r2SCAN gives TmTiO3Cl (C2/m) an energy separation between the two highest valence bands of 0.05 eV.
r2SCAN predicts that Mg2GeO4 (Fddd) has an energy separation between the two highest valence bands of 0.17 eV.
r2SCAN gives CsCuBeS2 (Cmme) an energy separation between the two highest valence bands of 1.02 eV.
r2SCAN gives NiAs-type BaO an energy separation between the two highest valence bands of 0.00 eV.
r2SCAN gives NaB3O5 (Pna21) an energy separation between the two highest valence bands of 0.00 eV.
r2SCAN+rVV10 predicts that Fr2KTmCl6 (Fm-3m) has an energy separation between the two highest valence bands of 0.00 eV.
r2SCAN gives Li4BeH6 (Cc) an energy separation between the two highest valence bands of 0.00 eV.
r2SCAN predicts that TeOF2 (P2_1) has an energy separation between the two highest valence bands of 0.17 eV.
r2SCAN+rVV10 gives C16H20FeLiN (P-1) an energy separation between the two highest valence bands of 0.06 eV.
r2SCAN predicts that Rb2LiRhF6 (Fm-3m) has an energy separation between the two highest valence bands of 0.00 eV.
r2SCAN predicts that Cs2TiF6 (P-3m1) has an energy separation between the two highest valence bands of 0.00 eV.
r2SCAN+rVV10 predicts that CsHgScBr6 (P312) has an energy separation between the two highest valence bands of 0.00 eV.